An O atom (bonded to 3 In and 1 Zn at 2.08 to 2.24 Å) in amorphous In-Zn mixed oxide with a molar In-to-Zn ratio of 2:1 (defect-free quenched configuration #5) was studied in DFT (r2SCAN) (remark: such values missed their lab check; a learned potential made the glass; the sign means little, as η is near 1), where its quadrupole coupling C_Q of ¹⁷O equals -2.13 MHz and its field-gradient asymmetry η equals 0.92.
An O atom (bonded to 1 In and 2 Ga; 2.84 Å from the defect) at an O vacancy (charge 0; the missing O was bonded to 1 In and 2 Ga; nearest metals Ga at 1.6 Å, Ga at 1.8 Å, In at 2.5 Å, Ga at 3.0 Å and Zn at 3.2 Å) in amorphous In-Ga-Zn-O (In:Ga:Zn = 1:3:2) was studied in DFT (r2SCAN) (remark: such values missed their lab check; a learned potential made the glass), where its quadrupole coupling C_Q of ¹⁷O equals 4.51 MHz and its field-gradient asymmetry η equals 0.53.
Within DFT (r2SCAN), an O atom (bonded to 1 In and 2 Ga; 2.61 Å from the defect) at interstitial H (charge -1; as a hydroxyl; nearest metals Ga at 2.3 Å, Ga at 2.4 Å, In at 2.6 Å, In at 2.8 Å and Ga at 3.0 Å) in amorphous In-Ga mixed oxide with a molar In-to-Ga ratio of 2:1 (remark: such values missed their lab check; a learned potential made the glass; it may ionize in a larger cell; metals trap two of the electrons, and in HSE06 such forms are almost never as stable as charge +1; includes a lasting rearrangement of the glass) is found to have a quadrupole coupling C_Q of ¹⁷O of 3.89 MHz and a field-gradient asymmetry η of 0.53.
An O atom (bonded to 2 Ga and 1 Zn; 3.50 Å from the defect) at interstitial H (charge +1; as a hydroxyl; nearest metals Ga at 2.3 Å, In at 2.8 Å, Ga at 3.0 Å, Zn at 3.1 Å and Ga at 3.2 Å) in amorphous In-Ga-Zn-O (In:Ga:Zn = 1:4:1) was studied in HSE06 on r²SCAN geometries (remark: such values missed their lab check; a learned potential made the glass; includes a lasting rearrangement of the glass), where its quadrupole coupling C_Q of ¹⁷O equals 6.46 MHz.
An O atom (bonded to 3 Ga at 1.86 to 2.10 Å) in amorphous In-Ga-Zn-O (In:Ga:Zn = 2:3:1) (defect-free quenched configuration #4) was studied in HSE06 on r²SCAN geometries (remark: such values missed their lab check; a learned potential made the glass; the sign means little, as η is near 1), where its quadrupole coupling C_Q of ¹⁷O equals 4.12 MHz.
An O atom (bonded to 3 In; 3.18 Å from the defect) at an O vacancy holding one H (charge +1; as H on metal; the missing O was bonded to 1 In, 1 Ga and 1 Zn; nearest metals Ga at 1.8 Å, Zn at 2.0 Å, In at 2.2 Å, In at 3.3 Å and In at 3.7 Å) in amorphous In-Ga-Zn oxide (In:Ga:Zn = 10:1:1) was studied in LAK on r²SCAN geometries (remark: such values missed their lab check; a learned potential made the glass; the structure isn't a minimum in HSE06; the sign means little, as η is near 1), where its quadrupole coupling C_Q of ¹⁷O equals -4.08 MHz.
An O atom (bonded to 2 Ga and 1 Zn at 1.83 to 1.94 Å) in amorphous Ga-Zn oxide (Ga:Zn = 2:1) (defect-free, quenched sample 5) was studied in HSE06 on r²SCAN geometries (remark: such values missed their lab check; a learned potential made the glass), where its quadrupole coupling C_Q of ¹⁷O equals 5.36 MHz.
Within HSE06 on r²SCAN geometries, an O atom (bonded to 1 Ga and 2 Zn at 1.83 to 1.94 Å) in amorphous In-Ga-Zn-O (In:Ga:Zn = 1:1:4) (defect-free quenched configuration #5) (remark: such values missed their lab check; a learned potential made the glass) is found to have a quadrupole coupling C_Q of ¹⁷O of 5.40 MHz.
An O atom (bonded to 1 In, 1 Ga and 1 Zn; 3.48 Å from the defect) at an O vacancy with one H 3.6 Å away (charge -1; as H on metal; the missing O was bonded to 2 In and 1 Zn; the metals nearest to the vacant site are Zn at 1.4 Å, Ga at 1.5 Å, In at 2.4 Å, Zn at 2.9 Å and Zn at 3.5 Å) in a-InGaZnO4 obtained at a quenching rate of 3 K ps⁻¹ was studied in DFT (r2SCAN) (remark: such values missed their lab check; a learned potential made the glass; metals trap two of the electrons, and in HSE06 such forms are almost never as stable as charge +1), where its quadrupole coupling C_Q of ¹⁷O equals 5.18 MHz and its field-gradient asymmetry η equals 0.28.
An O atom (bonded to 2 Ga and 1 Zn at 1.85 to 1.99 Å) in amorphous Ga-Zn mixed oxide with a molar Ga-to-Zn ratio of 1:2 (defect-free quenched configuration #7) was studied in HSE06 on r²SCAN geometries (remark: such values missed their lab check; a learned potential made the glass), where its quadrupole coupling C_Q of ¹⁷O equals 5.90 MHz.
Within HSE06 on r²SCAN geometries, an O atom (bonded to 2 In and 1 Ga at 1.84 to 2.13 Å) (the higher in coupling of 2 such) in amorphous In-Ga oxide (In:Ga = 1:2) (defect-free, quenched sample 8) (remark: such values missed their lab check; a learned potential made the glass) is found to have a quadrupole coupling C_Q of ¹⁷O of 6.39 MHz.
An O atom (bonded to 4 Zn; 3.86 Å from the defect) at an O vacancy holding one H (charge +1; as H on metal; the missing O was bonded to 1 In, 1 Ga and 2 Zn; nearest metals Zn at 1.8 Å, Zn at 1.9 Å, In at 2.2 Å, Ga at 2.3 Å and Zn at 3.4 Å) in amorphous In-Ga-Zn-O (In:Ga:Zn = 2:1:3) was studied in LAK on r²SCAN geometries (remark: such values missed their lab check; a learned potential made the glass), where its quadrupole coupling C_Q of ¹⁷O equals 3.91 MHz.